Simulation summary

VZrC2 [P4/mmm]
functional: r²SCAN
formation energy: -0.6 eV/atom

AgAlOSe [Pmm2]
functional: PBE+D3(BJ)
formation energy: -0.8 eV/atom

cubic Laves phase LuAl2 [Fd-3m]
functional: GGA-PBEsol
formation energy: -0.5 eV/atom

Be2KBO3F2 [R32], C2 before optimization
functional: SevenNet-0 (machine-learned potential)
formation energy: -2.9 eV/atom